DFT results

According to r2SCAN meta-GGA, Ti4Ta2AuC4Cl3 (C2/m, monoclinic) has a bulk modulus B_0 of 74 GPa.